compound & case & theory & remark & segregation energy from a substitutional site in bulk NiSi (negative if bound) [eV] \\
\hline
NiSi (MnP-type), (110) twin boundary, Ti on Si site & substitutional at the most compressed Si site, one solute per 0.68 nm² & r2SCAN & not checked against measurements & -0.95 \\